one-shot HSE06 on r2SCAN+rVV10 orbitals and geometries run on 6-cation-layer unsupported (101) slab of anatase TiO₂ (space group I41/amd), p(2×1), clean surfaces, 1 Hf on Ti sites per 39 Å², dopants one cation layer below the surface (remark: the same calculation in r2SCAN+rVV10 missed its lab check) finished: segregation energy from the film's middle (negative if favorable) = -0.048 eV per Hf